Simulation summary

At the transition-state theory on r2SCAN+rVV10 level, the reaction O-H* + Mo(cht)(CO)3 → O-Mo(CO)3(cht·H)* (Mo(cht)(CO)3 = tricarbonyl(cycloheptatriene)molybdenum) at a full inhibitor layer of bis(dimethylamino)dimethylsilane (bound by SiMe2(NMe2)2 + H* → SiC4H12N* + C2H7N; 2.1 per nm²) on amorphous SiO2 with 4.1 OH per nm² (1.45 nm² cell, gas at 10 Pa) (remark: not checked against measurements; one patch of a glass that a learned potential made; the product can fall back, so it assumes a further step that takes 1 s; the slab has a lower form; with estimated vibrations) shows a log10 of the net turnover frequency in s⁻¹ at 150 °C, neglecting competing reactions of -18.2, a log10 of the net turnover frequency in s⁻¹ at 250 °C, neglecting competing reactions of -17.4 and a log10 of the net turnover frequency in s⁻¹ at 350 °C, neglecting competing reactions of -16.9.